Compound, Symmetry, System, Functional, Remark, Result
adsorbate-free monoclinic ZrO2(001) surface, -, "ordered monolayer of the amine C12H27N (R-NH2 → RNH2*, R = dodecyl)", optB88-vdW on rev-vdW-DF2 geometries, "not checked against measurements; the surface may rebuild to a lower form; a small difference, which magnifies errors; at one density or more, includes a rearrangement of the surface", "reaction energy per added molecule (on going from 2.48 to 3.73 per nm², negative if favourable) -2.9 eV"
reaction of adsorbed NH3 with adsorbed F to give adsorbed NH2 and adsorbed HF on Rh(111) pre-covered with 11.9 F atoms per nm², -, simulation cell of 1.01 nm² in the surface plane, rev-vdW-DF2, "this method missed its lab check on clean surfaces' barriers; an adsorbed state may be short-lived; the layer rearranges into a higher form than its reference, and a lower one may exist; the barrier may be too high, as the path starts above the reactants' lowest state; the saddle has no imaginary mode on a rigid slab", reverse activation barrier from the separately adsorbed products 1.64 eV
a-In2O3:H_i, -, "realization no. 7 of the 180-atom cell, electron chemical potential at the CBM, atomic reference ½H2", DD-PBE0, a learned potential made the glass; not checked against measurements, formation energy at the most stable site (charge +1) -1.25 eV
gas-phase silylation Ir(acac)(CO)2 + Si2Cl6 → Ir(SiCl3)(CO)2 + SiCl3OC(CH3)(CHC(CH3)(O)), -, acac: acetylacetonate, ωB97X-D3(BJ), an atom bridges the metal and another atom in the product, reaction entropy at 298 K and 1 bar 21.0 J/(mol K); zero-point contribution to the reaction enthalpy -2.0 kJ/mol
non-crystalline In-Zn oxide of metal composition In:Zn = 5:1, -, "Zn atom (bonded to 5 O; 3.65 Å from the defect) at interstitial H (charge -1; as H on metal; nearest metals In at 1.9 Å, In at 2.0 Å, Zn at 2.7 Å, In at 2.9 Å and In at 3.5 Å)", r2SCAN, "not checked against measurements; a learned potential made the glass; usually not the lowest form at this charge; includes a lasting rearrangement of the glass; without the cell's charged background, about 0.2 eV higher per unit of positive charge; with the core hole its sign may differ", initial-state Zn 1s binding-energy shift (relative to its element's mean in the defect-free film) -0.08 eV; initial-state Zn 1s binding-energy shift (relative to the same atom without the defect) -0.12 eV
beta-Ga2O3, "C2/m, No. 12", "Li_Ga-Ti_Ga associate, charge +2, spin 3/2, on the Ga site with 4 O at a mean 1.84 Å and the Ga site with 6 O at a mean 2.00 Å, about Cs symmetry, nucleus: Ga with 4 O at 1.82 to 1.89 Å, 3.54 Å from the atom with the most spin, mean of 2 alike", PBEsol on HSE06 geometries, the ground state is unsure; the isotropic part lacks core polarization, isotropic ⁶⁹Ga hyperfine coupling a -23.9 MHz; axial ⁶⁹Ga hyperfine coupling b (A∥ = a + 2b) 0.47 MHz
amorphous Ga-Zn oxide (Ga:Zn = 2:1), -, "Zn atom (bonded to 4 O; 3.81 Å from the defect) (the higher in coupling of 2 such) at an O vacancy (charge 0; the missing O was bonded to 2 Ga and 1 Zn; nearest metals Ga at 1.4 Å, Ga at 1.7 Å, Zn at 2.1 Å, Ga at 3.5 Å and Ga at 3.8 Å)", r2SCAN, such values missed their lab check; a learned potential made the glass, quadrupole coupling C_Q of ⁶⁷Zn 46.5 MHz; field-gradient asymmetry η 0.30
α-cristobalite SiO2(101) surface with 4.9 NH2 groups per nm², -, "etch step (*O)3SiF + HF(g) + NH3(g) → (*O)2SiF2 + *OH + NH3(g) (HF breaking the Si-O back bond, with NH3 as the proton's relay), periodic slab with a lateral area of 1.63 nm²", HSE06-D3(BJ)//r2SCAN+rVV10 with a CCSD(T) cluster correction, "r2SCAN+rVV10 missed its lab check on barriers; the surface is metastable, as it has a lower form", activation barrier (from the adsorbed state) 0.90 eV; transition-state energy (relative to the separated reactants) -0.13 eV; reverse barrier (from an intermediate) 0.26 eV
alpha-quartz GeO2, -, "F_O-F_O associate, charge +1, spin 1/2, about C1 symmetry, nucleus: F with 1 Ge at 1.79 Å, part of the defect, 2.18 Å from the atom with the most spin", HSE06, this charge is never the stable one, net spin on the atom (in its Voronoi cell) 0.103 electrons; net s spin on the atom (in its PAW sphere) 0.008 electrons; net p spin on the atom (in its PAW sphere) 0.066 electrons
elementary step MoOCl4* → MoCl4* + O* on NH-covered Mo(321) with 10.8 preadsorbed NH per nm², -, simulation cell of 1.11 nm² in the surface plane, r2SCAN+rVV10//rev-vdW-DF2, "the same calculation in rev-vdW-DF2 missed its lab check on clean surfaces' barriers; the layer rearranges into a higher form than its reference, and a lower one may exist; a pose with a barely broken bond is lower; an adsorbed state may be short-lived; only an estimate, as no saddle converged", activation barrier from the adsorbed reactant 0.68 eV
Si–O bond cleavage in Si(OH)2F-OSi(OH)3 (a cluster model of SiO2) by F⁻ in aqueous solution, -, "no explicit water beyond the model, etchant concentration 1 mol·L⁻¹, associative mechanism", B3LYP-D4/C-PCM, this method missed its lab check; with so few waters the barrier may be far off, Gibbs energy rise at 25 °C (between the two points that set ωB97M-V's barrier) 60.9 kJ/mol
amorphous InGaZnO4 (cooled at 3 K/ps), -, "O atom (bonded to 1 In, 1 Ga and 1 Zn; 2.73 Å from the defect) at an O vacancy holding two H (charge +2; as one H on metal and a hydroxyl; the missing O was bonded to 2 In and 2 Zn; nearest metals In at 2.1 Å, In at 2.1 Å, Zn at 2.2 Å, Zn at 2.5 Å and Ga at 3.4 Å)", r2SCAN, such values missed their lab check; a learned potential made the glass, quadrupole coupling C_Q of ¹⁷O 4.65 MHz; field-gradient asymmetry η 0.65
non-crystalline In-Zn oxide of metal composition In:Zn = 1:1, -, "O atom (bonded to 2 In and 2 Zn; 2.98 Å from the defect) at an O vacancy with one H 2.0 Å away (charge -1; as H on metal; the missing O was bonded to 3 In and 1 Zn; the metals nearest to the vacant site are Zn at 1.5 Å, In at 2.0 Å, In at 2.3 Å, In at 2.8 Å and In at 3.0 Å)", r2SCAN, "not checked against measurements; a learned potential made the glass; it may ionize in a larger cell; metals trap two of the electrons, and in HSE06 such forms are almost never as stable as charge +1; without the cell's charged background, about 0.2 eV higher per unit of positive charge; with the core hole its sign may differ", initial-state O 1s binding-energy shift (relative to its element's mean in the defect-free film) 0.12 eV; initial-state O 1s binding-energy shift (relative to the same atom without the defect) -0.07 eV
an N vacancy near the interface of SiO2 on Si3N4 (model 2), -, 0.0 Å into the amorphous Si3N4 from interface 1, HSE06, one site in one model; its rebonding leaves an atom further out short of a bond; this method missed its lab check, transition level above valence band of amorphous Si3N4 (+1/0) 1.49 eV
amorphous In-Ga-Zn oxide (In:Ga:Zn = 10:1:1), -, "In atom (bonded to 6 O at 2.07 to 2.26 Å), defect-free, quenched sample 6", HSE06 on r2SCAN geometries, "such values missed their lab check, which had only other elements; a learned potential made the glass", quadrupole coupling C_Q of ¹¹⁵In -94 MHz
Re at the coincidence interface of Cu(111) with N-terminated WC-type TaN(0001), -, "substituting on the most open Cu site, one solute atom per 0.66 nm², matched at 4:3 surface cells, rotated by 30°, TaN strained by -0.6% and -0.6%", r2SCAN, "not checked against measurements; an idealized interface, with no sites tried inside the TaN", segregation energy from a substitutional site in bulk Cu (negative if bound) 0.04 eV
wurtzite AlN, P63mc, "Si on Al's site next to a vacancy of Al, charge 0, spin 1, about C1 symmetry, nucleus: N with 3 Al at 1.81 to 1.82 Å, 3.4 Å from the atom with the most spin", r2SCAN on HSE06 geometries, in a test radical the isotropic part was over 25% off the all-electron value, isotropic ¹⁴N hyperfine coupling a 9.83 MHz; axial ¹⁴N hyperfine coupling b (A∥ = a + 2b) 5.08 MHz
glassy TiSi2O6, -, "one He atom, at one cell's bottleneck, in a ring of 3 Ti, 3 Si and 6 O atoms, centred 2.26 Å from the nearest atom of the undisturbed glass, closest contact He to O 2.40 Å", r2SCAN on r2SCAN+rVV10 geometries, not checked against measurements; a learned potential made the glass, "barrier to permeation (highest point of the easiest path through the glass, relative to the free gas) 0.30 eV"
α-Al2O3, -, "Y_Al-Zn_Al associate, charge +1, spin 1, about C1 symmetry, nucleus: O with 4 Al at 1.86 to 2.00 Å, 4.7 Å from the atom with the most spin", HSE06, -, isotropic ¹⁷O hyperfine coupling a -5.43 MHz; axial ¹⁷O hyperfine coupling b (A∥ = a + 2b) -6.08 MHz; quadrupole coupling eQVzz/h of ¹⁷O 1.54 MHz; field-gradient asymmetry η 0.83; net spin on the atom (in its Voronoi cell) 0.067 electrons; net s spin on the atom (in its PAW sphere) 0.002 electrons
a Si dangling bond (backed by three O) near the interface of SiO2 on the polar faces of 4H-SiC, -, "4.6 Å into the amorphous SiO2 from interface 1, the Si face, (0001), of 4H-SiC against SiO2, total charge 0, reaction: Si-H + H2S → Si-SH + H2", r2SCAN + transition-state theory with a kT/h prefactor, one path at one site in one model; an end point may not be fully relaxed; not checked against measurements, log10 of the zero-point-corrected forward rate per second (at 125 °C) -10.9; log10 of the zero-point-corrected forward rate per second (at 400 °C) -0.9
a-HfO2 with F coverage of 6.7 nm⁻², -, "surface Hf atom (bonded to 3 O and 3 F, and to O of the adsorbate; 2.7 Å below the adsorbate-free surface's top heavy atom) beside intact adsorbed iPrOH, surface concentration Γ = 0.84 nm⁻²", HSE06 ΔSCF on r2SCAN+rVV10 geometries, "its lab check passed, but had no case like this; one small patch, and a learned potential made the glass; the surface is metastable, as it has a lower form; its calibration, in a metal, may not carry over; a bond of the surface opens; less sure for a transition metal in a compound", "core-level Hf 4f7/2 binding energy (from the vacuum level of the adsorbate-free surface, calibrated to one measured line) 22.56 eV"
gas-phase protolysis SiH(N(CH3)2)3 + HI → SiI(N(CH3)2)3 + H2, -, -, transition-state theory with Eckart tunneling on ωB97M-V//ωB97X-D3(BJ), this method missed its lab check on rates; a far lower saddle may exist, "log10 of the rate constant in cm³ molecule⁻¹ s⁻¹ (100 °C, high-pressure limit) -29.7; log10 of the rate constant in cm³ molecule⁻¹ s⁻¹ (200 °C, high-pressure limit) -26.4; log10 of the rate constant in cm³ molecule⁻¹ s⁻¹ (300 °C, high-pressure limit) -24.2; log10 of the rate constant in cm³ molecule⁻¹ s⁻¹ (400 °C, high-pressure limit) -22.6"
ordered Hf0.5Zr0.5O2, "Pc, No. 7", "Ta_Hf-H_i associate, total spin moment of 0 μB in the 0 charge state and 1 μB in the -1 charge state, with a metastable structure in the -1 charge state", HISS, "such barriers missed their lab check, and real ones can be far lower", Marcus capture barrier (electron capture at charge 0) 0.01 eV
(0001) face of beta-Si3N4 bearing 6.0 fluorine atoms and 6.0 NH per square nanometer, -, "etch step (*N)SiF3 + Cl(g) → *N• + SiClF3(g) (Cl• breaking the last Si-N back bond, from the Si side; once the site has reacted with 2 HF), lateral cell area of 1.50 nm²", r2SCAN+rVV10, this method missed its lab check on barriers; semilocal DFT tends to lower or remove radicals' barriers; without the halogen atom's spin-orbit coupling, transition-state energy (relative to the separated reactants) 0.01 eV